Cs6Ti7Te14 (R-3)
functional: r2SCAN
computed Eg: 0.00 eV

indium monobismuthide (InBi) (P4_2/mnm, #136)
functional: r2SCAN+rVV10
crystallographic density Dx: 6.72 g cm⁻³
decomposition energy (negative if stable): 75 meV per atom
cohesive energy per atom: 2.56 eV per atom
DOS at the Fermi level: 0.01 per eV per atom

PrB2O4Cl (P21)
functional: r2SCAN+rVV10
enthalpy of formation: -2.93 eV per atom

MgMn6O12 (Cc, #9)
functional: r2SCAN+U
enthalpy of formation: -2.01 eV per atom

HfWO4 (P-42_1m, #113)
functional: r2SCAN
net magnetic moment μ: 0.00 Bohr magnetons per atom

ZrTi3Mn4Fe4 (P-4m2, #115)
functional: r2SCAN
cell volume per atom: 13.8 Å3/atom

Li8TiP4 (P4_2mc, #105)
functional: r2SCAN
B0: 45 GPa

MnWO3(SeO4) (P2_1/c, #14)
functional: HSE06+D3
computed Eg^dir: 2.16 eV
crystallographic density Dx: 5.61 g cm⁻³